Simulation summary

H/Ge(110), reaction H* + H* → H2(g) (recombinative desorption) at two top atoms that face each other across a trough (Ge-H and Sn-H), 1.36 nm² cell by HSE06-D3(BJ)//r²SCAN+rVV10 with a ωB97M-V cluster correction (remark: not checked against measurements) -> overall reaction energy, products separated 1.83 eV, E_rxn, adsorbed final state, no desorption 1.69 eV, energy cost of desorbing the gaseous product from the surface 0.14 eV
the reaction cyclo[CCH(O)CH2CH2CCHCH2CH2]* + O* → cyclo[CCH(O)CH2CH2CCHCHCH2]* + OH* on Rh(100) by rev-vdW-DF2 (remark: not checked against measurements) -> reaction energy with each species adsorbed separately -0.58 eV
SiH3CH3* → CH3* + SiH3* reaction on Si-precovered (12.6 Si/nm²), Si-terminated RhSi(011) of MnP type with axes b < a < c, 1.58 nm² cell by optB88-vdW//rev-vdW-DF2 (remark: not checked against measurements; the search may have missed a lower arrangement of the layer) -> reaction energy with each species adsorbed separately -0.74 eV
reaction Al(Me-amd)Cl* → AlCl* + Me-amd* on Al/Cu-terminated θ-CuAl2(101), Me-amd: N,N'-dimethylacetamidinate by optB88-vdW//rev-vdW-DF2 (remark: this method puts whole depositions too far uphill) -> reaction energy with each species adsorbed separately 0.36 eV
AlCl3* → AlCl2* + Cl* on D0₂₃-ZrAl3(110), Al-terminated by optB88-vdW//rev-vdW-DF2 (remark: this method puts whole depositions too far uphill) -> reaction energy with each species adsorbed separately 0.02 eV
the reaction SiH2Cl2* → SiH2Cl* + Cl* on Ni-terminated δ-Ni2Si(100) (axes b < a < c) precovered with 2.9 CH2CHCH2 per nm², 1.05 nm² cell by r²SCAN+rVV10//rev-vdW-DF2 (remark: not checked against measurements; the layer rearranges into a higher form than its reference, and a lower one may exist) -> reaction energy with each species adsorbed separately -0.20 eV
Me-amd loss from adsorbed Al(Me-amd)(C2H5) on Al-terminated Ni2Al3(10-11), giving adsorbed Al(C2H5) and adsorbed Me-amd, Me-amd: N,N'-dimethylacetamidinate by RPBE//rev-vdW-DF2 (remark: this method puts whole depositions too far uphill) -> reaction energy with each species adsorbed separately -0.53 eV
CH3CH2CH* → CH3CH2C* + H* step on the (001) face of Al/Cu-terminated η2-CuAl, indexed with b < c < a by optB88-vdW//rev-vdW-DF2 (remark: not checked against measurements) -> reaction energy with each species adsorbed separately 0.55 eV
non-crystalline In2O3, reaction In-O + HCl → In-Cl + H-O of one molecule with one In-O bond, at one 2.27 Å bond picked as typical, with the attacked In bonded to 5 O, and the leaving O to 4 In at angles of 89°, 92° and 115° to the bond by r²SCAN+rVV10 (remark: this method missed its lab check on reaction energies; a learned potential made the glass; other bonds change too; the search is unsure in glasses with a metal; the molecule falls apart with no barrier) -> reaction energy relative to the gas-phase molecule and the pristine glass (negative = exothermic) 0.99 eV
the reaction CO* → C* + O* on Ir(100) by RPBE//rev-vdW-DF2 (remark: not checked against measurements) -> reaction energy with each species adsorbed separately 1.04 eV
reaction of adsorbed MoCl4 with adsorbed SiH3 to adsorbed MoCl3 and adsorbed SiH3Cl on Mo/Si-terminated tetragonal MoSi2(110) by rev-vdW-DF2 (remark: this method puts whole depositions too far uphill) -> reaction energy with each species adsorbed separately 0.50 eV
otherwise clean Ge(001)-2×1 with an in-plane strain of −1.5%, reaction BH2* → BH* + H* (decomposition of an adsorbed fragment; the group's H moves to a surface Ge atom that is three or more bonds from its site, and its B atom bonds to a surface Ge atom that is two bonds from its site) at the two atoms of one dimer (Ge-BH2 and Ge-H), 2.48 nm² cell by rev-vdW-DF2//r²SCAN+rVV10 (remark: not checked against measurements; the surface rearranged as it relaxed) -> ΔEr to the product at the lowest-energy site found 0.17 eV
the reaction Pt(CH3)2(cod)* → Pt(CH3)2* + cod* on Pt(111), cod: 1,5-cyclooctadiene by optB88-vdW//rev-vdW-DF2 (remark: this method puts whole depositions too far uphill) -> reaction energy with each species adsorbed separately -0.43 eV
reaction Ti(cyclo[CCHCHCHCHCH])(C6H6)* → Ti(C6H6)* + cyclo[CCHCHCHCHCH]* on Si/Ti-terminated C54-TiSi2(131) (axes a < b < c) by r²SCAN+rVV10//rev-vdW-DF2 (remark: this method puts whole depositions too far uphill) -> reaction energy with each species adsorbed separately -0.36 eV
MgF2(110), ligand transfer F* + AlCl2(CH3) → Cl* + AlFCl(CH3), which hands Cl to a top Mg atom (originally bonded to 5 F), 1.58 nm² cell by RPBE//r²SCAN+rVV10 (remark: not checked against measurements; the ligand ends on another atom) -> energy of the separated products relative to the separated reactants 0.30 eV
amorphous InGaZnO4, reaction Zn-O + NH3 → Zn-NH2 + H-O of one molecule with one Zn-O bond, at one 1.95 Å bond picked for a low transition state and for a low product, with the attacked Zn bonded to 4 O, and the leaving O to 2 Zn, 1 Ga and 1 In at angles of 90°, 104° and 157° to the bond by rev-vdW-DF2 on r²SCAN+rVV10 geometries (remark: the same calculation in r2SCAN+rVV10 missed its lab check on reaction energies; a learned potential made the glass; other bonds change too; the search is unsure in glasses with a metal; the attacked bond doesn't fully break) -> reaction energy relative to the gas-phase molecule and the pristine glass (negative = exothermic) -0.20 eV
NH2/NH-terminated a-Si3N4 (4.3 NH2 nm⁻², 4.3 NH nm⁻²), etch step (*N)2(*NH)Si(NH2) + HF(g) + NH3(g) → (*N)(*NH)SiF(NH2) + *NH + NH3(g) (HF breaking the Si-N back bond (to *N), with NH3 as the proton's relay), at the Si that starts bonded to N at 1.71, N at 1.71, N at 1.81 and N at 1.85 Å, whose 1.81 Å bond breaks, 1.16 nm² cell by r²SCAN+rVV10 (remark: not checked against measurements; one patch of a glass that a learned potential made; one site of one small amorphous model; the surface is metastable, as it has a lower form) -> overall reaction energy at the best site identified (reactants and products both separated) -2.32 eV
otherwise hydrogen-terminated Si(001) 2x1 surface, reaction InCl3(g) → InCl2* + Cl* (dissociative adsorption) at neighbouring atoms of two dimers in one row (bare Si and bare Si), 2.36 nm² cell by RPBE//r²SCAN+rVV10 (remark: not checked against measurements) -> reaction energy relative to the separated reactants -2.47 eV
W(110) with 3.5 Br per nm² on its terrace, etch step *WBr4 + *Br → WBr5(g) (the W is an adatom, and takes Br from the terrace), 1.13 nm² cell by rev-vdW-DF2//r²SCAN+rVV10 (remark: not checked against measurements; other bonds change too) -> energy of reaction to the adsorbed products, desorption energy not included 0.81 eV
dissociation of adsorbed AlH(CH3)2Cl into adsorbed AlH(CH3)Cl and CH3 on the Al-terminated NiAl(100) surface by r²SCAN+rVV10//rev-vdW-DF2 (remark: this method puts whole depositions too far uphill; a bond is so stretched that an adsorbate may be little more than its pieces) -> reaction energy with each species adsorbed separately -0.59 eV
the reaction CH3OH* → CH3* + OH* on Ru(10-15) precovered with 0.6 cymene per nm², 1.69 nm² cell, cymene: p-cymene by r²SCAN+rVV10//rev-vdW-DF2 (remark: not checked against measurements; the search may have missed a lower arrangement of the layer) -> reaction energy with each species adsorbed separately -1.53 eV
hydroxylated wurtzite ZnO(10-10), with 3.0 terminal OH, 3.0 bridging OH and 3.0 H2O per nm², reaction O-H* + BCl3 → O-BCl2* + HCl (first ligand exchange), 1.34 nm² cell by r²SCAN+rVV10 (remark: not checked against measurements) -> ΔE_rxn from the separated reactants to the separated products, at the most favourable site found -1.33 eV
hexagonal La2O3(0001) surface, bare, etch step SOCl2(g) → Cl (on 2 La) + SOCl (on 1 La and 1 O), with the surface's La-O formed (SOCl2 breaking its S-Cl bond), 1.20 nm² cell by rev-vdW-DF2//r²SCAN+rVV10 (remark: not checked against measurements) -> reaction energy from separated reactants to product -2.03 eV
reaction Ni(CO)* → Ni* + CO* on Si-terminated NiSi2(111) precovered with 15.6 Ni per nm², 1.15 nm² cell by optB88-vdW//rev-vdW-DF2 (remark: this method puts whole depositions too far uphill) -> reaction energy with each species adsorbed separately 0.30 eV
Al(Me-amd)(ads) → Al(ads) + Me-amd(ads) on Co(0001), Me-amd: N,N'-dimethylacetamidinate by rev-vdW-DF2 (remark: this method puts whole depositions too far uphill) -> reaction energy with each species adsorbed separately 0.80 eV
cleavage of oxygen from surface-bound MoOBr4, with MoBr4 and O both staying adsorbed, on Mo5Si3(110) terminated by silicon by r²SCAN+rVV10//rev-vdW-DF2 (remark: this method puts whole depositions too far uphill) -> reaction energy with each species adsorbed separately -0.31 eV
borophosphosilicate glass with three B and two P to 14 Si (modelled as Si28B6P4O75), reaction B-O + CH3OH → B-OCH3 + H-O of one molecule with one B-O bond, mean over 3 typical bonds by r²SCAN on r²SCAN+rVV10 geometries (remark: the same calculation in r2SCAN+rVV10 missed its lab check on reaction energies; the glass is a bond-switching model; at some sites the attacked bond doesn't fully break; at some sites the energy may include a settling of the glass) -> reaction energy relative to the gas-phase molecule and the pristine glass (negative = exothermic) 0.33 eV
non-crystalline La2Si2O7, reaction Si-O + HBr → Si-Br + H-O of one molecule with one Si-O bond, at one 1.63 Å bond picked as typical, with the attacked Si bonded to 4 O, and the leaving O to 1 Si and 2 La at angles of 103° and 134° to the bond by r²SCAN on r²SCAN+rVV10 geometries (remark: the same calculation in r2SCAN+rVV10 missed its lab check on reaction energies; a learned potential made the glass; other bonds change too; the search is unsure in glasses with a metal; the molecule splits at another bond first) -> reaction energy relative to the gas-phase molecule and the pristine glass (negative = exothermic) 1.27 eV
reaction HfCp(NH)Cl3* → Hf(HCl)CpNCl2* on Hf/N-terminated HfN(100) by RPBE//rev-vdW-DF2 (remark: this method puts whole depositions too far uphill; an adsorbate's ring lies on the surface, and has nearly left its metal) -> reaction energy with each species adsorbed separately 3.13 eV
hydroxylated α-cristobalite SiO2(101) with 4.9 single silanols per nm², reaction O-Ta(NMe2)4* + O → O-Ta(NMe2)3(NMeCH2)* + OH (hydrogen abstraction by a radical; following O-H* + Ta(NMe2)5 → O-Ta(NMe2)4* + HNMe2; the grafted Ta is bonded to one O of the surface), 1.63 nm² cell by RPBE//r²SCAN+rVV10 (remark: not checked against measurements) -> ΔE_rxn from the separated reactants to the separated products, at the most favourable site found -0.78 eV
P-doped amorphous SiO2 (PSG) with eight Si atoms for every P atom (simulation cell Si32P4O74), reaction Si-O + H2S → Si-SH + H-O of one molecule with one Si-O bond, at one 1.61 Å bond picked as typical, with the attacked Si bonded to 4 O, and the leaving O to 2 Si at an angle of 158° to the bond by r²SCAN on r²SCAN+rVV10 geometries (remark: the same calculation in r2SCAN+rVV10 missed its lab check on reaction energies; the glass is a bond-switching model) -> reaction energy relative to the gas-phase molecule and the pristine glass (negative = exothermic) 1.29 eV
hydroxylated α-Al2O3(0001) with 15.3 bridging OH per nm², reaction O-H* + Y(MeCp)3 → O-Y(MeCp)2* + MeCpH (first ligand exchange), 1.37 nm² cell by HSE06-D3(BJ)//r²SCAN+rVV10 (remark: not checked against measurements) -> E_rxn (non-interacting reactants to non-interacting products) -0.26 eV, energy of the separated products relative to the separated reactants for the best site identified -0.87 eV, reaction energy from isolated reactants to adsorbed products (before desorption) -0.83 eV, ΔE for desorption of the volatile product 0.57 eV